Formula; Case; Theory; Remark; Result
amorphous HfSiO4; reaction Si-O + HBr → Si-Br + H-O of one molecule with one Si-O bond, at one 1.62 Å bond picked as typical, with the attacked Si bonded to 4 O, and the leaving O to 2 Si at an angle of 138° to the bond; PBE0-D3(BJ) on r²SCAN+rVV10 geometries; a learned potential made the glass; "calculated gamma-point energy gap of the simulation cell before exposure to the molecule 6.57 eV; calculated Eg(Γ) of the cell in the reactant complex 5.38 eV; calculated Eg(Γ) at the transition state 4.76 eV; calculated band gap Eg of the simulation cell (Γ point, product) 5.96 eV"
organosilicate glass (SiCOH) with one methyl group to three Si (modelled as Si30C10O55H30); reaction Si-O + H2S → Si-SH + H-O of one molecule with one Si-O bond, at one 1.62 Å bond picked as typical, with the attacked Si bonded to 4 O, and the leaving O to 2 Si at an angle of 137° to the bond; PBE0-D3(BJ) on r²SCAN+rVV10 geometries; the glass is a bond-switching model; "calculated gamma-point energy gap of the simulation cell before exposure to the molecule 7.95 eV; calculated Eg(Γ) of the cell in the reactant complex 6.29 eV"
ZnSnO3 in non-crystalline form; reaction Sn-O + H2O → Sn-OH + H-O of one molecule with one Sn-O bond, attack on Sn with 6 O ligands, at one bond of length 2.15 Å selected for a low TS, leaving O attached to 2 Sn and 1 Zn at 102° and 103° relative to the bond; PBE0-D3(BJ) on r²SCAN+rVV10 geometries; a learned potential made the glass; "calculated gamma-point energy gap of the simulation cell before exposure to the molecule 3.13 eV; calculated Eg(Γ) of the cell in the reactant complex 3.23 eV"
amorphous SiO2 of ordinary density, built by bond switching; reaction Si-O + HCl → Si-Cl + H-O of one molecule with one Si-O bond, at one 1.61 Å bond picked as typical, with the attacked Si bonded to 4 O, and the leaving O to 2 Si at an angle of 146° to the bond; r²SCAN+rVV10; the glass is a bond-switching model; "calculated gamma-point energy gap of the simulation cell before exposure to the molecule 6.28 eV; calculated Eg(Γ) of the cell in the reactant complex 5.74 eV"
sp²-hybridized amorphous BN; reaction B-N + HBr → B-Br + H-N of one molecule with one B-N bond, one scissile bond of 1.48 Å chosen for a low-energy product, 3 N around the attacked B, 3 B around the leaving N at 102° and 143° to the scissile bond; r²SCAN+rVV10; "the glass is a bond-switching model; the molecule splits at another bond first"; calculated band gap Eg of the simulation cell (Γ point, product) 2.66 eV
Zr2Al2O7 in non-crystalline form; reaction Zr-O + HCl → Zr-Cl + H-O of one molecule with one Zr-O bond, one reaction site selected for a low transition state, bond length 2.06 Å, 7 O on the attacked Zr, 1 Al and 2 Zr on the leaving O, angles to that bond at O of 101° and 137°; PBE0-D3(BJ) on r²SCAN+rVV10 geometries; a learned potential made the glass; calculated gamma-point energy gap of the simulation cell before exposure to the molecule 5.81 eV
a-SiO2 (1 OH per 6 Si, Si36O75H6 supercell); reaction Si-OH + H2S → Si-SH + H2O of one molecule with one Si-OH bond, local geometry of one 1.61 Å bond selected for an energetically low transition state: target Si linked to 4 O, outgoing O to 1 H and 1 Si at 119° relative to the reacting bond; PBE0-D3(BJ) on r²SCAN+rVV10 geometries; the glass is a bond-switching model; "calculated gamma-point energy gap of the simulation cell before exposure to the molecule 8.08 eV; calculated Eg(Γ) of the cell in the reactant complex 6.07 eV; calculated band gap Eg of the simulation cell (Γ point, product) 6.72 eV"
MgAl2O4 in non-crystalline form; reaction Al-O + HF → Al-F + H-O of one molecule with one Al-O bond, attack on Al with 4 O ligands, at one bond of length 1.76 Å selected for a low TS, leaving O attached to 2 Al and 1 Mg at 109° and 151° relative to the bond; r²SCAN+rVV10; "a learned potential made the glass; the attacked bond doesn't fully break; a higher saddle may lie on the way"; calculated Eg(Γ) at the transition state 4.24 eV
silicon-rich hydrogenated amorphous silicon nitride (SiN:H) with 13% H (modelled as Si52N56H16); reaction Si-N + HCl → Si-Cl + H-N of one molecule with one Si-N bond, at one 1.73 Å bond picked as typical, with the attacked Si bonded to 1 H, 2 N and 1 Si, and the leaving N to 3 Si at angles of 108° and 127° to the bond; r²SCAN+rVV10; "the glass is a bond-switching model; the attacked bond doesn't fully break"; calculated band gap Eg of the simulation cell (Γ point, product) 2.46 eV
GeO2 in non-crystalline form; reaction Ge-O + HBr → Ge-Br + H-O of one molecule with one Ge-O bond, one bond selected for low E_product, r = 1.74 Å, θ(Ge–O–Ge) = 136°, nearest neighbors of attacked Ge: 4 O, of leaving O: 2 Ge; r²SCAN+rVV10; a learned potential made the glass; "calculated gamma-point energy gap of the simulation cell before exposure to the molecule 3.92 eV; calculated Eg(Γ) of the cell in the reactant complex 3.00 eV"
SrTiO3 in non-crystalline form; reaction Sr-O + HF → Sr-F + H-O of one molecule with one Sr-O bond, at one typical 2.66 Å bond of the attacked SrO6 unit, leaving-group O attached to 1 Ti and 3 Sr, its other bonds at 96°, 98° and 107° to this one; PBE0-D3(BJ) on r²SCAN+rVV10 geometries; "a learned potential made the glass; the molecule falls apart with no barrier"; calculated band gap Eg of the simulation cell (Γ point, product) 5.21 eV
amorphous SnO2; reaction Sn-O + H2 → Sn-H + H-O of one molecule with one Sn-O bond, at one 2.05 Å bond picked for a low transition state, with the attacked Sn bonded to 5 O, and the leaving O to 3 Sn at angles of 102° and 131° to the bond; PBE0-D3(BJ) on r²SCAN+rVV10 geometries; "a learned potential made the glass; reducing the cations instead may be far more favourable; the H passes by way of another atom; the attacked bond doesn't fully break"; calculated Eg(Γ) at the transition state 3.32 eV
amorphous Hf2Si2O5N2; reaction Si-N + HBr → Si-Br + H-N of one molecule with one Si-N bond, at one 1.78 Å bond picked for a low product and as typical, with the attacked Si bonded to 3 O and 1 N, and the leaving N to 3 Si at angles of 116° and 120° to the bond; PBE0-D3(BJ) on r²SCAN+rVV10 geometries; a learned potential made the glass; "calculated gamma-point energy gap of the simulation cell before exposure to the molecule 4.96 eV; calculated Eg(Γ) of the cell in the reactant complex 4.96 eV"
Na2Si2O5 in non-crystalline form; reaction Si-O + HF → Si-F + H-O of one molecule with one Si-O bond, for cleavage of an individual 1.57 Å Si–O bond chosen for a low-lying transition state, target Si bearing 4 O, departing O shared by 1 Si and 3 Na at 94°, 99° and 127° to that bond; r²SCAN+rVV10; a learned potential made the glass; "calculated gamma-point energy gap of the simulation cell before exposure to the molecule 4.05 eV; calculated Eg(Γ) of the cell in the reactant complex 4.04 eV"
HfAl2O5 in non-crystalline form; reaction Hf-O + H2 → Hf-H + H-O of one molecule with one Hf-O bond, one reaction site selected for a low transition state, bond length 2.09 Å, 6 O on the attacked Hf, 2 Al and 1 Hf on the leaving O, angles to that bond at O of 99° and 111°; PBE0-D3(BJ) on r²SCAN+rVV10 geometries; a learned potential made the glass; "calculated gamma-point energy gap of the simulation cell before exposure to the molecule 6.58 eV; calculated Eg(Γ) of the cell in the reactant complex 6.55 eV"
GeSe2 in non-crystalline form; reaction Ge-Se + H2O → Ge-OH + H-Se of one molecule with one Ge-Se bond, at one 2.4 Å bond picked for a low product, with the attacked Ge bonded to 4 Se, and the leaving Se to 1 Se and 1 Ge at an angle of 108° to the bond; PBE0-D3(BJ) on r²SCAN+rVV10 geometries; "a learned potential made the glass; a higher saddle may lie on the way"; calculated Eg(Γ) at the transition state 2.00 eV
P-doped silica glass (PSG, atomic P/Si = 1/8, Si32P4O74 supercell); reaction P-O + CH3OH → P-OCH3 + H-O of one molecule with one P-O bond, attack at the P of one PO4 unit, 1.58 Å bond taken as typical, leaving O shared by 2 P with a bridging angle of 132°; PBE0-D3(BJ) on r²SCAN+rVV10 geometries; "the glass is a bond-switching model; the highest of 2 saddles; the H passes by way of another atom"; calculated Eg(Γ) at the transition state 6.77 eV
GeSe in non-crystalline form; reaction Ge-Se + HF → Ge-F + H-Se of one molecule with one Ge-Se bond, attack at the Ge of one GeSe4 unit, 2.4 Å bond taken as typical, leaving Se shared by 2 Ge with a bridging angle of 98°; PBE0-D3(BJ) on r²SCAN+rVV10 geometries; a learned potential made the glass; "calculated gamma-point energy gap of the simulation cell before exposure to the molecule 1.92 eV; calculated Eg(Γ) of the cell in the reactant complex 1.97 eV; calculated band gap Eg of the simulation cell (Γ point, product) 1.84 eV"
SiOCN (amorphous, 11 at% H, model formula Si40O40N18C10H14); reaction Si-O + H2S → Si-SH + H-O of one molecule with one Si-O bond, one site chosen for a low-lying TS, d(Si–O) = 1.63 Å, ∠Si–O–Si = 144°, 4 O on the attacked Si, 2 Si on the leaving O; PBE0-D3(BJ) on r²SCAN+rVV10 geometries; the glass is a bond-switching model; "calculated gamma-point energy gap of the simulation cell before exposure to the molecule 6.46 eV; calculated Eg(Γ) of the cell in the reactant complex 6.25 eV; calculated Eg(Γ) at the transition state 6.23 eV; calculated band gap Eg of the simulation cell (Γ point, product) 6.27 eV"